Computed values

Q: What does B3LYP-D4/C-PCM give for the transition state of the first step of aqueous silicon–nitrogen bond cleavage by H$_{3}$PO$_{4}$ in the silicon nitride model compound Si(OH)$_{3}$–N(SiH$_{3}$)$_{2}$ (3 further explicit waters, etchant at 1 mol/L, associative path; at this point: Si-O forms)?
A: The Si-N bond distance (bond to the leaving group) is 1.876 Å, the imaginary frequency magnitude is 106 cm^-1, the forming Si–O bond distance is 2.432 Å and the angle between the forming bond and the leaving-group bond is 175 deg.

Task: estimate the r²SCAN result for Sc substituting for Al at the coincidence interface of Al$_{3}$Sc(111) with Ti-terminated TiN(111) (TiN strained -3.4% and -3.4% to fit a 1:4 surface-cell match at 0°, antisite density one per 0.87 nm²) (remark: this method missed its lab check; an idealized interface, with no sites tried inside the TiN; the conductor would break within itself first).
Answer: Rice–Wang change in the work of separation per antisite atom on the Al$_{3}$Sc fracture surface (negative if embrittling) -0.58 eV and areal change in work of separation, antisite atom on the Al$_{3}$Sc fracture surface -0.11 J/m^2